First-principles data

r2SCAN run on Mg2Ge (P-62m) finished: formation energy = -0.25 eV per atom; vs experimental value: Mg2Ge (cubic, Fm-3m): formation enthalpy -115.2 kJ/mol, or -0.398 eV/atom (298 K)
SOGGA run on WRh3 (C2/m), neutral W-on-Rh antisite (site 2 of 3), 32-atom cell finished: density of states within about 0.4 eV of the Fermi level = 0.754 states/eV per atom
HSE06 run on Ba2PbF6(001) slab (Immm, #71), 6.4 Å thick layer finished: mean distance to the nearest neighbour = 2.578 Å, distance between the film's outermost nuclei = 4.069 Å, shortest distance between two atoms = 2.567 Å
vdW-DF-cx run on CuBiSF2 (Cmcm, #63) (remark: doubtful: it relaxed to a cell whose proportions differ from the given one's by over 8%) finished: electron effective mass = 0.41 electron masses
sX-LDA run on Cu2MnGeS4 (I-42m), Hg substituting for Cu, 1 in 8 (remark: doubtful: the moment doesn't fit the electron count, so bands are partly filled on this k-mesh) finished: theoretical widest gap near the Fermi level = 1.486 eV, theoretical gap between filled and empty levels = 0.000 eV, net spin moment of the cell = 19.5 μB, largest spin moment on one atom = 4.638 μB; vs experimental value: undoped Cu2MnGeS4 (Pmn21): band gap 2.21 eV
PBEsol run on Sr3ZnIn(001) slab (Cmcm, #63), 11.3 Å thick layer finished: density of states within about 0.2 eV of the Fermi level = 0.638 states/eV per atom
rVV10 run on ordered PtSe1.2Te0.8 (P-3m1, #164) finished: density of states within about 0.4 eV of the Fermi level = 0.377 states/eV per atom
HSE06 run on RbGeH3 (P21/m, #11) finished: bulk modulus = 10 GPa
HSEsol+SOC run on CdGeN2(010) slab (Pna21, #33), 6.9 Å thick layer finished: theoretical band gap = 2.13 eV
HSE06+D3 run on WMoS3Se (Pmc21), sheet, 1 layer finished: theoretical smallest direct gap = 2.293 eV
r2SCAN run on Ge4C(110) slab (C2/m, #12), 7.2 Å thick layer finished: density of states within about 0.2 eV of the Fermi level = 0.199 states/eV per atom
PBEsol run on SrScAs (I4/mmm) finished: density of states within about 0.2 eV of the Fermi level = 1.224 states/eV per atom, shear modulus (Hill average) = 31.60 GPa, Young's modulus (Hill average) = 78.78 GPa, elastic constant C11 = 96.85 GPa, elastic constant C12 = 37.16 GPa, elastic constant C13 = 26.67 GPa
PBEsol run on Hf4C2AsTe (P-6m2), (11-20) surface, 6.9 Å film finished: density of states within about 0.2 eV of the Fermi level = 0.476 states/eV per atom
PBEsol run on In3Ga2Al3P8 (Cm, #8) finished: theoretical widest gap near the Fermi level = 1.300 eV, theoretical gap between filled and empty levels = 1.300 eV
PBEsol run on Ta3NbCo4P4 (Pm, #6) finished: formation energy = -0.96 eV per atom
HSE06 run on ordered GaP0.75Sb0.25(100) slab (I-42m, #121), 14.0 Å thick layer finished: theoretical smallest direct gap = 0.674 eV
r2SCAN run on Ba2Pt(11-20) slab (R-3m, #166), 6.8 Å thick layer finished: surface energy = 0.52 J/m²
HSE06 run on HfTaNbN3 (P3m1, #156), neutral oxygen interstitial (O_i), relative to the pure elements, supercell of 48 atoms (remark: doubtful: it includes the strain energy of another functional's geometry) finished: formation energy = 0.86 eV
MACE-MPA-0 (machine-learned potential) run on rhombohedral perovskite BaCeO3 finished: formation energy = -3.33 eV per atom; vs experimental value: BaCeO3 (perovskite, Pnma): formation enthalpy -1688.6 kJ/mol (powder, 298 K, solution calorimetry)
r²SCAN+D3(BJ) run on Sc2GaAl2N5 (R-3m, #166), neutral missing scandium atom (VSc), relative to the pure elements, supercell of 40 atoms finished: formation energy = 9.52 eV
r²SCAN50 run on ordered TiCl1.5Br1.5 (P-62m, #189) finished: theoretical gap between filled and empty levels = 3.735 eV
DD-RSH-CAM run on Rb2Li2ThO4 (C2/m), N substituting for O (4-fold site), 1 in 16 finished: theoretical gap between filled and empty levels = 4.743 eV, net spin moment of the cell = 1 μB, largest spin moment on one atom = 0.752 μB
r2SCAN run on In2MnTi2S6 (C2/m) finished: volume = 21.6 Å³ per atom
vdW-DF2 run on SrCuBiS3(010) slab (P21/m, #11), 5.9 Å thick layer (remark: doubtful: it includes the strain energy of another functional's geometry) finished: surface energy = 0.65 J/m²
HSE06 run on Sn2SbSe4(100) slab (Fdd2, #43), 3.5 Å thick layer (remark: doubtful: the k-mesh, or the interpolation on it, may be too coarse) finished: work function = 5.28 eV
PET-OMat-S (machine-learned potential) run on Co2Pd3Ni4 (C2/m) finished: shear modulus (Hill average) = 73.87 GPa, Young's modulus (Hill average) = 194.8 GPa, Poisson's ratio (Hill average) = 0.318, longitudinal speed of sound in a polycrystal = 5.269 km/s, transverse speed of sound in a polycrystal = 2.721 km/s, elastic Debye temperature = 391.6 K
r2SCAN run on Hf3Zr3Zn2O2 (Cm, #8) finished: formation energy = -1.28 eV per atom
r2SCAN run on Ag6P2TeS7 (Pm) finished: energy of mixing from Ag3PS4 and Ag3PTe4 in the Pmn21 structure = 17.31 meV/atom
HSE06 run on Rb5Au3O2(100) slab (Pbam, #55), 11.0 Å thick layer finished: electron affinity = 1.68 eV
r2SCAN run on Rb2PbTe2 (Ibam, #72), neutral missing tellurium atom (VTe), relative to the pure elements, supercell of 30 atoms finished: formation energy = 2.38 eV
HSE06 run on SrAgCrSe3 (P21/m, #11), bromine on the selenium site (BrSe) (next to 3 Ag and 1 Cr), 16.7% Br substitution finished: theoretical widest gap near the Fermi level = 0.436 eV, theoretical gap between filled and empty levels = 0.436 eV, net spin moment of the cell = 7 μB, largest spin moment on one atom = 3.663 μB
HSE06 run on Ta8Rh (I4/mmm) (remark: doubtful: it includes the strain energy of another functional's geometry) finished: formation energy = -0.20 eV per atom